Simulation summary

Task: estimate the GGA-PBEsol result for Ca3Pd2 [P4/mbm] (remark: without LO-TO splitting).
Answer: highest phonon wavenumber at q = 0 (without LO–TO splitting) 218 cm⁻¹

Q: What does PET-OMAD-S (machine-learned potential) give for a Cd-for-Ag substitution (Cd_{Ag}) in Ag2MoPd9 [P4/mmm] (1 of 4 replaced)?
A: The substitution energy is -1.0 eV.

Task: estimate the GGA-PBEsol result for a Mg-for-Pb substitution (Mg_{Pb}) in PbSe2 [I4/mcm] (1 of 8 replaced) (remark: doubtful).
Answer: substitution energy -1.0 eV

Task: estimate the GGA-PBEsol result for a (100) slab of NiPd3 [I4/mmm] (film thickness 7.6 Å).
Answer: mean nearest-neighbour (NN) spacing 2.600 Å, film thickness measured between the outermost atomic centers 5.718 Å and smallest interatomic separation 2.549 Å

Q: What does DFT-LDA give for Bi substituting for Cd in Cd2Sn2PSb3 [C2] (25% Bi)?
A: The calculated ε(lowest unoccupied) − ε(highest occupied) is 0.000 eV.

Q: What does GGA-PBEsol give for a (110) slab of NV [I41md] (film thickness 4.7 Å)?
A: The ionization potential is 3.4 eV.

Q: What does HSE12 give for a neutral Ar interstitial in HfPt4In [P21/m] (24-atom cell)?
A: The electronic density of states near the Fermi level (within about 0.4 eV) is 0.202 states/eV per atom.

Task: estimate the GGA-PBEsol result for Ca2Ga3Ru [P63/mmc] (remark: without LO-TO splitting).
Answer: highest phonon wavenumber at q = 0 (without LO–TO splitting) 241 cm⁻¹

Q: What does DFT-LDA give for a neutral Ti-on-Ru antisite (Ti_{Ru}) (next to 4 Al, 1 Nb and 3 Ti) in Al3NbRu6Ti2 [C2/m] (pure-element reservoirs, 24-atom supercell) (remark: doubtful: it includes the strain energy of another functional's geometry)?
A: The ΔEf is 0.5 eV.

Task: estimate the LDA (VWN) result for Cr23C6 [Fm-3m].
Answer: electronic density of states near the Fermi level (within about 0.4 eV) 0.861 states/eV per atom

Q: What does DFT-LDA give for a neutral Ni-on-La antisite in La2NiGeO6 [C2/m] (30-atom cell) (remark: not the ground state)?
A: The cell spin magnetic moment is 7 Bohr magnetons and the largest local magnetic moment (spin contribution) is 1.503 Bohr magnetons.

Task: estimate the rVV10 result for the neutral F vacancy (V_{F}) in AlBaFSi [P4/nmm] (pure-element reservoirs, 32-atom supercell) (remark: doubtful: it includes the strain energy of another functional's geometry).
Answer: ΔEf 5.6 eV